Calculated properties

At the HSE06 hybrid DFT level, a slab cut parallel to the (112̄0) plane of Al₂InNAs₂ (around 8 Å in thickness, indices relative to the ordered structure's axes) shows a calculated minimum direct energy gap of 1.657 eV.
At the r2SCAN meta-GGA level, SnO₂ (#62) shows a calculated minimum direct energy gap of 2.175 eV. As measured, SnO2 (P42/mnm) has a band gap of 3.6 eV (bulk).
According to HSE06@PBE, a two-dimensional structure of Janus SnSSe (#156) (2-layer stack) has a calculated minimum direct energy gap of 1.936 eV.
According to HSE06 hybrid DFT, the (100) surface of K2NiF4-type Ca2SiO4 (I4/mmm) (5.3 Å film) has a calculated minimum direct energy gap of 3.852 eV.
At the HSE12 level, the (11-20) surface of InAl2P2Sb (P3m1) (8.1 Å film) shows a calculated minimum direct energy gap of 1.875 eV.
According to HSE06 hybrid DFT, a SrHN(001) slab (#63) (8.1-Å-thick slab) has a calculated minimum direct energy gap of 2.264 eV.
According to HSE06@PBE, a two-dimensional structure of 2H-WS₂ (3-layer stack) has a calculated minimum direct energy gap of 2.292 eV. As measured, bulk WS2 (P63/mmc) has a smallest direct gap of 1.98 eV (300 K, A exciton transition energy, exciton binding not added).
According to HSE06+D3(BJ), a two-dimensional structure of Sb₃AsS₆ (#11) (2-layer stack) has a calculated minimum direct energy gap of 1.152 eV.
According to HISS+SOC, a CdBe₄Te₅(100) slab (#119) (4.1-Å-thick slab) has a calculated minimum direct energy gap of 3.104 eV.
According to HSE06 hybrid DFT, a SnCu₂S₂Se(110) slab (#36) (11.6-Å-thick slab) has a calculated minimum direct energy gap of 0.637 eV.
According to GGA-PBEsol, a Ta₂SrO₆(112̄0) slab (#162) (10.6-Å-thick slab) has a calculated minimum direct energy gap of 4.205 eV. Experimentally, bulk Ta2SrO6 (orthorhombic, Pnma) has a band gap of 4.4 eV.
According to HSE06 hybrid DFT, the (11-20) surface of SrAuAs (P63/mmc) (8.9 Å film) has a calculated minimum direct energy gap of 0.919 eV.
According to r2SCAN meta-GGA, Rb2PdH4 (I4/mmm) has a calculated minimum direct energy gap of 2.986 eV.
At the HSE06 hybrid DFT level, an Al₂Ga₃PSb₄(112̄0) slab (#160) (6.4-Å-thick slab) shows a calculated minimum direct energy gap of 0.785 eV.
At the r2SCAN meta-GGA level, an Al₂Ga₃SbN₃As₃(101̄0) slab (#157) (15.4-Å-thick slab) shows a calculated minimum direct energy gap of 0.533 eV.
According to r2SCAN+D3(BJ), a Zn₃SSeTe(100) slab (#44) (8.1-Å-thick slab) has a calculated minimum direct energy gap of 2.014 eV.